Calculated properties

Task: estimate the r²SCAN result for β-cristobalite-type germania (I-42d) (biaxial ε_∥ = +1%, (001) plane).
Answer: elastic strain energy 0.060 meV atom⁻¹ and avg. in-plane stress (+ = tension) 0.347 GPa

Task: estimate the PET-MAD-S 1.6 (machine-learned potential) result for monoclinic Sn2PbMgTe4 (P2/m) (biaxial ε_∥ = +1.5%, (001) plane).
Answer: elastic strain energy 2.574 meV atom⁻¹ and avg. in-plane stress (+ = tension) 0.857 GPa

Q: What does rVV10 give for trigonal PtSnZrS6 (P3m1) (sheared by +1.5% between the [1-100] and [0001] axes)?
A: The elastic strain energy is 0.180 meV atom⁻¹ and the τ is 0.168 GPa.

Q: What does PBEsol give for cubic platinum pernitride (Pa-3) (-0.75% axial strain in the [001] direction)?
A: The elastic strain energy is 1.247 meV atom⁻¹ and the uniaxial normal stress (compression negative) is -5.843 GPa.

Q: What does LDA give for tetragonal Al2InPAs2 (I-4m2) (-1% axial strain in the [110] direction)?
A: The elastic strain energy is 0.520 meV atom⁻¹ and the uniaxial normal stress (compression negative) is -0.681 GPa.

Task: estimate the TPSS result for half-Heusler PtTiGe (biaxial ε_∥ = -1.5%, (110) plane).
Answer: elastic strain energy 7.220 meV atom⁻¹ and avg. in-plane stress (+ = tension) -4.235 GPa

Task: estimate the PBEsol result for tetragonal InBa2O3F (P4/nmm) (biaxial ε_∥ = -1%, (001) plane).
Answer: elastic strain energy 1.696 meV atom⁻¹ and avg. in-plane stress (+ = tension) -1.619 GPa

Q: What does r²SCAN give for orthorhombic GeSi2 (Imma) (+1% strain along [010], no Poisson relaxation)?
A: The elastic strain energy is 1.115 meV atom⁻¹ and the uniaxial normal stress (compression negative) is 1.803 GPa.

Q: What does SevenNet-l3i5 (machine-learned potential) give for trigonal diiron silicide (P-3m1) (biaxial ε_∥ = +0.5%, (0001) plane)?
A: The elastic strain energy is 0.797 meV atom⁻¹ and the avg. in-plane stress (+ = tension) is 2.372 GPa.

Q: What does PBEsol give for Mg3Hf2TiIr3Ga3 (Imm2) (+3.6% biaxial strain in the (001) plane, other dimensions held)?
A: The elastic strain energy is 37.14 meV atom⁻¹ and the avg. in-plane stress (+ = tension) is 9.725 GPa.

Q: What does PET-OMAD-S+D3(BJ) (machine-learned potential) give for ScGaAl2N4 (R3m) (+2.25% biaxial strain in the (0001) plane)?
A: The elastic strain energy is 13.16 meV atom⁻¹ and the avg. in-plane stress (+ = tension) is 7.947 GPa.

Q: What does PBEsol give for orthorhombic ZrKF5 (Immm) (biaxial ε_∥ = -1.5%, (001) plane)?
A: The elastic strain energy is 3.150 meV atom⁻¹ and the avg. in-plane stress (+ = tension) is -1.745 GPa.

Q: What does PET-OMat-S (machine-learned potential) give for rhombohedral Bi2IrLiO6 (R3) (-3.6% (11-20) biaxial strain, out-of-plane dimension fixed)?
A: The elastic strain energy is 16.41 meV atom⁻¹ and the avg. in-plane stress (+ = tension) is -6.089 GPa.

Task: estimate the PBEsol result for rhombohedral LaK2RbBr6 (R3) (+1% (0001) biaxial strain, out-of-plane dimension fixed).
Answer: elastic strain energy 0.790 meV atom⁻¹ and avg. in-plane stress (+ = tension) 0.305 GPa

Task: estimate the PBEsol result for chalcopyrite copper aluminium diselenide (I-42d) (biaxial ε_∥ = +1%, (100) plane).
Answer: elastic strain energy 1.113 meV atom⁻¹ and avg. in-plane stress (+ = tension) 0.833 GPa

Task: estimate the PET-OMat-S (machine-learned potential) result for tetragonal thorium nitride bromide (P4/nmm) (-1.5% (001) biaxial strain, out-of-plane dimension fixed) (remark: doubtful: it relaxed to a cell whose proportions differ from the given one's by over 8%).
Answer: elastic strain energy 6.083 meV atom⁻¹ and avg. in-plane stress (+ = tension) -2.740 GPa

Q: What does PBEsol give for tetragonal Al2GeS (I-42d) (-1.5% (110) biaxial strain, out-of-plane dimension fixed)?
A: The elastic strain energy is 5.073 meV atom⁻¹ and the avg. in-plane stress (+ = tension) is -2.561 GPa.

Q: What does r²SCAN give for trigonal Ta2SrBa3O9 (P-3m1) (biaxial ε_∥ = +2.4%, (10-10) plane)?
A: The elastic strain energy is 9.846 meV atom⁻¹ and the avg. in-plane stress (+ = tension) is 4.047 GPa.

Task: estimate the r²SCAN result for hexagonal Al4SiC4 (+1.5% axial strain in the [11-20] direction).
Answer: elastic strain energy 2.594 meV atom⁻¹ and uniaxial normal stress (compression negative) 4.899 GPa

Task: estimate the MACE-MPA-0 (machine-learned potential) result for rhombohedral CrZnF6 (R-3) (-2.4% axial strain in the [0001] direction).
Answer: elastic strain energy 1.506 meV atom⁻¹ and uniaxial normal stress (compression negative) -1.532 GPa

Task: estimate the LDA result for Al3P2As (Imm2) (+1.6% biaxial strain in the (001) plane, other dimensions held).
Answer: elastic strain energy 5.915 meV atom⁻¹ and avg. in-plane stress (+ = tension) 2.843 GPa

Q: What does r2SCAN+D3(BJ)-ATM+SOC give for delafossite CuLaO2 (+2.4% (0001) biaxial strain, out-of-plane dimension fixed)?
A: The elastic strain energy is 14.42 meV atom⁻¹ and the avg. in-plane stress (+ = tension) is 5.091 GPa.

Q: What does PET-MAD-S 1.6 (machine-learned potential) give for tetragonal WTaGeSi3 (P4mm) (+1.6% (100) biaxial strain, out-of-plane dimension fixed)?
A: The elastic strain energy is 10.12 meV atom⁻¹ and the avg. in-plane stress (+ = tension) is 6.849 GPa.

Q: What does PBEsol give for cubic lithium nitride (Pm-3m) (+3% axial strain in the [001] direction)?
A: The elastic strain energy is 3.710 meV atom⁻¹ and the uniaxial normal stress (compression negative) is 3.014 GPa.